DFT results

Within DFT (r2SCAN), C interstitial solute at the Sigma 5 (210) symmetric tilt grain boundary with tilt axis [001] in CsCl-type NiAl (area per solute atom of 0.73 nm²) (remark: not checked against measurements) is found to have a segregation energy from an interstitial site in bulk NiAl (negative if bound) (most stable site) of -1.97 eV. polar orthorhombic Hf₀.₅Zr₀.₅O₂ (space group Pca2₁) (ε = 0% (biaxial), (001) film, Hf₁₆Zr₁₆O₆₄ SQS supercell, uniform P reversal, spacer and polar layers trading places) was studied in DFT-PBEsol (remark: the same calculation in r2SCAN+rVV10 missed its lab check; real films switch at far lower fields), where its intrinsic coercive field from the path's steepest slope (forward) equals 14.6 MV/cm and its intrinsic coercive field from the path's steepest slope (backward) equals 14.4 MV/cm. Within transition-state theory on rev-vdW-DF2//r2SCAN+rVV10, tetrakis(dimethylamido)titanium adsorbed on a full inhibitor layer of butanethiol (bound by BuSH + OH* → C4H9S* + H2O; 2.7 per nm²), less one molecule per cell, on amorphous TiO₂ surface with an OH density of 4.1 nm⁻² (A = 1.46 nm² per cell) (remark: not checked against measurements; one patch of a glass that a learned potential made; with estimated vibrations) is found to have a Arrhenius activation energy of molecular desorption (250 °C) of 1.29 eV, a log10 of the rate constant of molecular desorption in s⁻¹ (150 °C) of 5.3, a log10 of the rate constant of molecular desorption in s⁻¹ (250 °C) of 8.2 and a log10 of the rate constant of molecular desorption in s⁻¹ (350 °C) of 10.2. the gas-phase dissociation Si(OMe)3(OtBu) → Si(OMe)3 + OtBu was studied in B2GP-PLYP-D3(BJ)//ωB97X-D3(BJ) (remark: not checked against measurements), where its bond dissociation energy at 0 K equals 5.44 eV. Within PBE0-D3(BJ), the gas-phase reaction Ti(NMe2)3(NEt2) → Ti(NMe2)3 + NEt2 is found to have a Ti-N distance to the leaving ligand in the reactant of 1.900 Å, a total Wiberg-Mayer bond order to the leaving ligand of 0.96, a relaxed force constant of the bond that breaks of 300 N/m, a Bader charge on the leaving ligand in the reactant of -0.52 e and an electronic dissociation energy to unrelaxed fragments of 370 kJ/mol. Ir₃Y₂Si₅ in No. 72 (relaxed using the r2SCAN functional, c the shortest axis and b the longest) was studied in LAK, where its ballistic conductance per area (across the (111) plane) equals 0.274 ×10¹⁵ S/m². Within HSE06 on r2SCAN geometries, an O atom (bonded to 1 In, 1 Ga and 2 Zn; 3.96 Å from the defect) at interstitial H (charge -1; as a hydroxyl; nearest metals Ga at 2.5 Å, Zn at 2.7 Å, In at 2.8 Å, In at 3.1 Å and In at 3.1 Å) in InGaZnO₄ in a low-density amorphous state at 4.75 g/cm³ (remark: such values missed their lab check; a learned potential made the glass; metals trap two of the electrons, and in HSE06 such forms are almost never as stable as charge +1; includes a lasting rearrangement of the glass) is found to have a quadrupole coupling C_Q of ¹⁷O of 3.38 MHz. Within hybrid DFT (HSE06), Er on Hf's site in HfZrO4 in Cmmm (remark: a lower state may be missing; a charge may not be stable; the host's gap may be too narrow; not checked against measurements; 4f levels left out) is found to have a transition level above valence band (0/-1) of 0.34 eV and a transition level below conduction band (0/-1) of 4.98 eV. Within LAK on r2SCAN geometries, an In atom (neighbours O at 2.08, 2.13, 2.13 and 2.13 Å; H at 1.83 Å; nearest metal In at 3.07 Å; 1.83 Å from the defect) at an O vacancy holding one H (charge +1; as H on metal; the missing O was bonded to 3 In; nearest metals In at 2.0 Å, In at 2.3 Å, In at 2.4 Å, In at 3.1 Å and In at 3.6 Å) in a-InGaZnO (In:Ga:Zn = 10:1:1) (remark: such values missed their lab check, which had only other elements; a learned potential made the glass) is found to have a quadrupole coupling C_Q of ¹¹⁵In of 317 MHz and a field-gradient asymmetry η of 0.47. Within ωB97M-V/C-PCM//B3LYP-D4, the aqueous cleavage of the Ga-O bond of Ga(OH)2(H2O)-OIn(OH)2(H2O) (a cluster model of an oxide of In, Ga, Zn or Sn, such as IGZO or ITO) by oxalic acid (plus 3 explicit H2O, etchant conc. 1 M, route beginning with attachment of the incoming group to the metal) (remark: this method missed its lab check; the change with temperature is unreliable; the metal has fewer neighbors than in many solids, so may react far more easily than its film; the metal may hold too few waters; ωB97M-V's barriers on metals are below measured ones; forms with a further bridge, which can be much lower, were left out) is found to have a log10 of the Eyring rate per bond in s⁻¹ (80 °C, 1 mol/L of etchant) of 3.9. the reaction Ru(dmpd)2(g) + 9 H2(g) → Ru(s) + 4 C2H4(g) + 6 CH4(g) (dmpd: 2,4-dimethylpentadienyl) was studied in optB88-vdW//rev-vdW-DF2 (remark: this method missed its lab check, putting depositions too far uphill), where its electronic reaction energy equals -4.69 eV, its reaction free energy with each gas at 1 bar (200 °C) equals -4.76 eV, its reaction free energy with each gas at 1 bar (300 °C) equals -5.01 eV and its reaction free energy with each gas at 1 bar (400 °C) equals -5.21 eV. SiMe3(OEt) adsorbed on hydroxylated monoclinic ZrO2(-111), with 4.5 bridging OH per nm² (coverage 0.75 per nm², intact) was studied in r2SCAN+rVV10 (remark: a bond of the surface opens), where its deformation energy of the surface equals 0.23 eV, its deformation energy of the adsorbate equals 0.27 eV, its interaction energy of the deformed adsorbate and surface equals -1.57 eV and its nonlocal dispersion term of the adsorption energy equals -0.61 eV.